First-principles data

| crystal | space group | system | theory | remark | result |
|---|---|---|---|---|---|
| interstitial In in amorphous WN | - | starting positions at the largest voids, after relaxation, mean over sites | RPBE on r²SCAN geometries | the same calculation in r2SCAN missed its lab check; a learned potential made the glass; the glass settled further at some sites; other atoms move most in some hops; single hops understate the barrier to diffusion | barrier of the easiest single hop 1.96 eV; solution energy at the easiest hop's saddle (against bulk In) 4.15 eV |
| an isolated pair of neutral He and Cl atoms | - | lowest electronic state found, relative to the separate atoms | scalar-relativistic PBE0 | not checked against measurements | interaction energy (0.25 Å apart) 579.0 eV; interaction energy (0.3 Å apart) 411.3 eV; interaction energy (0.35 Å apart) 298.6 eV; interaction energy (0.4 Å apart) 218.7 eV; interaction energy (0.45 Å apart) 161.2 eV; interaction energy (0.5 Å apart) 119.7 eV |
| amorphous mixed oxide of indium, gallium and zinc in the atomic proportions 5:1:3 | - | In atom (neighbours O at 2.11, 2.14, 2.15, 2.17 and 2.18 Å; nearest metal Ga at 3.17 Å; 2.36 Å from the defect) at an O vacancy (charge +2; the missing O was bonded to 4 In; nearest metals In at 2.1 Å, In at 2.4 Å, In at 2.5 Å, In at 2.6 Å and Zn at 3.7 Å) | LAK ΔSCF on r²SCAN geometries | not checked against measurements; a learned potential made the glass; without the cell's charged background, about 0.2 eV higher per unit of positive charge | core-level In 3d binding-energy shift (relative to its element's mean in the defect-free film) 0.36 eV |
| Ru interstitial in hydrogenated amorphous silicon carbonitride (a-SiCN:H, 21 at.% H) | - | net charge +2, Fermi energy at midgap, cell average over ground-state sites | PBEsol on r²SCAN geometries | not checked against measurements; the glass is a bond-switching model; charge or spin leaves the guest in some cells; the guest binds to a flaw of the glass in some cells; the glass settled further in some cells; this method may prefer other sites | solution energy (against bulk Ru) 3.42 eV; solution energy (against a free Ru atom) -4.35 eV |
| BCl$_2$ adsorbed on the Rh (111) facet | - | - | r²SCAN+rVV10//rev-vdW-DF2 | the same calculation in rev-vdW-DF2 missed its lab check; the slab's lower magnetic state isn't used | formation energy (against HCl(g), BH3(g) and H2(g)) -3.53 eV |
| Ta(NH$_3$)F(ads) → Ta(NH$_3$)(ads) + F(ads) on ε-TaN(10$\bar{1}$1) (N termination) | - | - | harmonic transition-state theory on r²SCAN+rVV10//rev-vdW-DF2 | the same calculation in rev-vdW-DF2 missed its lab check on barriers | log10 of the forward rate constant in s⁻¹ (200 °C) 1.7; log10 of the forward rate constant in s⁻¹ (300 °C) 3.6; log10 of the forward rate constant in s⁻¹ (400 °C) 4.9; log10 of the backward rate constant in s⁻¹ (300 °C, per site at unit coverages) 5.9 |
| Al3Sc | Pm-3m | jump of one host Sc atom into a neighboring Sc vacancy, 4.09 Å jump with fractional vector 1, 0, 0 | GGA-PBEsol | not checked against measurements; may depend on the cell's size; another atom leaves its site on the way | energy barrier 5.41 eV |
| OH-terminated amorphous SiO$_2$ (4.1 OH nm⁻²) | - | reaction [C2H3O2]* + Hf(MeCp)2Me(OMe) → Me* + [C2H3O2]Hf(MeCp)2(OMe) (Hf(MeCp)2Me(OMe) = methoxo(methyl)bis(methylcyclopentadienyl)hafnium) at a full inhibitor layer of acetic acid (bound by AcOH + OH* → C2H3O2* + H2O; 3.4 per nm²), less one molecule per cell,, slab cell with a surface area of 1.45 nm² | HSE06-D3(BJ)//r²SCAN+rVV10 | not checked against measurements; one patch of a glass that a learned potential made; the slab has a lower form | reaction energy (from the separated reactants to the adsorbed products) -1.50 eV |
| the gas-phase protolysis WCl5 + (CH3)2NNH2 → W(CH3N(CH3)NH)Cl4 + HCl | - | - | transition-state theory with Eckart tunneling on r²SCAN-D4//ωB97X-D3(BJ) | the same calculation in ωB97M-V missed its lab check on rates; overstated, as the saddle lies below the reactants; strong spin-orbit coupling is left out | log10 of the rate constant in cm³ molecule⁻¹ s⁻¹ (100 °C, high-pressure limit) -10.5; log10 of the rate constant in cm³ molecule⁻¹ s⁻¹ (200 °C, high-pressure limit) -11.5; log10 of the rate constant in cm³ molecule⁻¹ s⁻¹ (300 °C, high-pressure limit) -12.2; log10 of the rate constant in cm³ molecule⁻¹ s⁻¹ (400 °C, high-pressure limit) -12.6 |
| freestanding ZrO$_2$ membrane with (112) faces and 8 cation layers, derived from the tetragonal P42/nmc polymorph | - | Miller indices refer to a 3.6 × 3.6 × 5.2 Å cell, 1×2 supercell, clean surfaces | r²SCAN+rVV10 | this method missed its lab check; it may have no barrier to the lower form; only metastable | change from the bulk in the spacing between cation layers 7 and 8 (counted from the face with the higher vacuum level) -20.2 % |
| gas-phase dissociative electron attachment e⁻ + GeMe3(OCH2CF3) → GeMe3 + OCH2CF3⁻ | - | - | PBE0-D3(BJ)//ωB97X-D3(BJ) | not checked against measurements | thermochemical threshold energy at 0 K 1.63 eV |
| ZrCuGa | P6$_3$/mmc | r2SCAN-relaxed structure | HSE06 + Boltzmann transport with a constant relaxation time | the same calculation in r2SCAN missed its lab check on Hall coefficients for a constant mean free path; the lattice has imaginary phonons at 295 K in one or more functionals | ordinary weak-field Hall coefficient at 295 K (negative if electron-like) (field along a) -0.351 ×10⁻¹⁰ m³/C; ordinary weak-field Hall coefficient at 295 K (negative if electron-like) (field along c) 5.99 ×10⁻¹⁰ m³/C; ordinary weak-field Hall coefficient at 295 K (negative if electron-like) (averaged over directions) 1.76 ×10⁻¹⁰ m³/C |
| Cl-doped Σ9 (221)[1$\bar{1}$0] symmetric tilt grain boundary in fcc Ir | - | replacing Ir, 2.25 solute atoms per nm² | LAK + Landauer transport | the same calculation in r2SCAN missed its lab check on pure metals' clean boundaries; may not be converged | specific resistance added to the clean boundary's 0.078 fΩ m²; specific resistance 0.752 fΩ m²; mean electron reflection probability 59.2 %; Landauer conductance per area 0.7866 ×10¹⁵ S/m² |
| Al$_2$O$_3$-covered, cation-terminated In$_{0.5}$Ga$_{0.5}$As(001) | - | O atom (bonded to 3 Al at 1.78 to 1.83 Å; 2.5 Å from the defect's centre; 2.5 Å into the amorphous Al2O3 from the interface) at an O vacancy (charge 0; 3.3 Å into the amorphous Al2O3 from the interface) in a stack | PBEsol ΔSCF on HSE06 geometries | atoms' shifts narrowly missed their lab check; one small model of the interface; the alloy is an ordered stand-in | core-level O 1s binding-energy shift (relative to the mean line inside the amorphous Al2O3 without the defect) 0.19 eV; initial-state part of the O 1s shift (relative to the mean line inside the amorphous Al2O3 without the defect) 0.52 eV; final-state (screening) part of the O 1s shift (relative to the mean line inside the amorphous Al2O3 without the defect) -0.33 eV |
| HCOO(ads) → HCO(ads) + O(ads) on the Ru(0001) surface | - | - | rev-vdW-DF2 | not checked against measurements | reaction energy (each species adsorbed separately) -0.17 eV |
| the aqueous equilibrium [Ge(C2O4)(OH)2(H2O)2] ⇌ [Ge(C2O4)(OH)3(H2O)]⁻ + H⁺ | - | ligand, in any protonation state: oxalate | r²SCAN-D4/SMD//B3LYP-D4 with 12 explicit outer waters | the same calculation in ωB97M-V/SMD missed its lab check; the method's mean absolute error on like measurements is 2.6 log units | pKa at 25 °C 0.3 |
| a-In$_2$O$_3$ | - | In atom (bonded to 5 O at 2.05 to 2.34 Å), pristine, quenched model 2 | r2SCAN meta-GGA | such values missed their lab check, which had only other elements; a learned potential made the glass | quadrupole coupling C_Q of ¹¹⁵In -279 MHz; field-gradient asymmetry η 0.43 |
| clean (110) facet of W | - | reaction MoOF4 → MoF4* + O* at a full inhibitor layer of acetylacetone (enol) (bound by Hacac → C5H7O2* + ½ H2; 2.7 per nm²), slab cell with a surface area of 1.48 nm² | rev-vdW-DF2//r²SCAN+rVV10 | not checked against measurements | reaction energy (from the separated reactants to the adsorbed products) -0.77 eV |
| ALD surface step NH$_3$* + Br* → NH$_2$* + HBr* on the Al-terminated γ-TiAl(110) slab | - | - | optB88-vdW//rev-vdW-DF2 | not checked against measurements | reaction energy (each species adsorbed separately) 1.00 eV |
| gaseous AlH2(NMe3) | - | name: dihydrido(trimethylamine)aluminium | ωB97X-D3(BJ) | - | zero-point energy 3.733 eV |
| gaseous Ru(dmbd)⁻ | - | anion of: (2,3-dimethylbutadiene)ruthenium | ωB97M-V//ωB97X-D3(BJ) | - | ground-state spin multiplicity 2 |
| amorphous InGaZnO$_4$ with a low mass density of 5.24 g cm⁻³ | - | Zn atom (bonded to 4 O; 3.60 Å from the defect) at an O vacancy holding one H (charge -1; as H on metal; the missing O was bonded to 2 Ga and 1 Zn; nearest metals Ga at 1.8 Å, Zn at 2.0 Å, Ga at 2.8 Å, Zn at 3.1 Å and Zn at 3.6 Å) | LAK on r²SCAN geometries | such values missed their lab check; a learned potential made the glass; it may ionize in a larger cell; metals trap two of the electrons, and in HSE06 such forms are almost never as stable as charge +1 | quadrupole coupling C_Q of ⁶⁷Zn 20.2 MHz |
| Ni$_3$Si | Pm$\bar{3}$m | fluorine trapped by the nickel vacancy, F coordinated by 1 Si and 2 Ni | r2SCAN meta-GGA | - | Bader charge of F -0.87 e; Bader volume of F 8.8 Å³ |
| Si | Fd-3m | ordered alloy with B on 1 of 8 Si sites, neutral Si7B cell of symmetry P-43m, in tension along [111], other stresses relaxed | HSE06 on r²SCAN geometries | on a coarse k-mesh that may miss the band edges | band gap (from the highest filled to the lowest empty level, so zero if the guest adds carriers, at r2SCAN's highest stress) 0.00 eV |
| GaAs | F$\bar{4}$3m | Se substituting for As at the (111) coherent twin boundary, twinned by rotation, not reflection, net charge +1 | PBEsol on rescaled r²SCAN geometries (VASP) | not checked against measurements; uncertain by about 0.005 eV from the potential step across the fault | segregation energy (on the site nearest the fault plane, negative if bound, from the side of the polar fault on which the guest's energy is lower) -0.026 eV |
| CH$_3$NCHO adsorbed on the Cu (111) facet | - | - | r²SCAN+rVV10//rev-vdW-DF2 | the same calculation in rev-vdW-DF2 missed its lab check | formation energy (against CH4(g), NH3(g), H2O(g) and H2(g)) 2.34 eV |
| amorphous mixed oxide of indium, gallium and zinc in the atomic proportions 1:3:2 | - | O atom (bonded to 1 In and 3 Zn at 1.96 to 2.11 Å), pristine, quenched model 3 | LAK on r²SCAN geometries | such values missed their lab check; a learned potential made the glass; the sign means little, as η is near 1 | quadrupole coupling C_Q of ¹⁷O 1.91 MHz |
| pristine amorphous Al$_2$O$_3$ | - | reaction Hf(NEtMe)4 → Hf(NEtMe)3* + NEtMe* (Hf(NEtMe)4 = tetrakis(ethylmethylamido)hafnium), slab cell with a surface area of 1.11 nm² | ωB97M-V//r²SCAN+rVV10 | r2SCAN+rVV10 missed its lab check on barriers; an unconfirmed saddle; crowded by its periodic images; one patch of a glass that a learned potential made | transition-state energy (relative to the separated reactants) -3.53 eV |
| cubic Y$_2$O$_3$ | Ia$\bar{3}$ | substitutional sulfur impurity at the oxygen site (SO), each chemical potential set to the energy per atom of the pure element | HSE06 hybrid DFT | not checked against measurements | formation energy with Fermi level in mid gap 3.74 eV; most stable charge with Fermi level in mid gap 0.00 e; formation energy with Fermi level at valence band top (charge +4) -1.80 eV; formation energy with Fermi level at valence band top (charge +2) 0.28 eV; formation energy with Fermi level at valence band top (charge 0) 3.74 eV |
| aqueous cleavage of the Si-O bond of Si(OSi(OH)3)2F-OSi(OH)3 (a cluster model of SiO2) by H3PO4 | - | associative pathway, 3 additional explicit waters, etchant concentration 1 mol/L | B3LYP-D4/C-PCM | this method missed its lab check | Gibbs energy rise at 25 °C (between the two points that set ωB97M-V's barrier) 47.8 kJ/mol |
| amorphous Ta2O5 with 4.7 OH per nm² | - | full inhibitor layer of pyridine (bound by pyridine → pyridine*), 1.27 nm² cell, 1.6 molecules per nm² | r²SCAN+rVV10 | one more molecule would fit; one patch of a glass that a learned potential made; the slab has a lower form | mean length of the N-Ta bonds to the surface 2.40 Å; mean Bader charge of a molecule's largest adsorbed fragment 0.09 e; change in the cell's dipole moment from the uninhibited surface (positive if its positive end points outward) 0.56 e Å |
| InAl$_7$N$_8$ | Cm | substitutional ruthenium impurity at the indium site (RuIn), atomically ordered alloy | HSE06 hybrid DFT | - | distance from the Ru atom to its nearest neighbour, N (charge +2) 1.87 Å; displacement of the Ru atom from the lattice site (charge +2) 0.09 Å; distance from the Ru atom to its nearest neighbour, N (charge +1) 1.92 Å; displacement of the Ru atom from the lattice site (charge +1) 0.10 Å; distance from the Ru atom to its nearest neighbour, N (charge 0) 1.99 Å; displacement of the Ru atom from the lattice site (charge 0) 0.16 Å |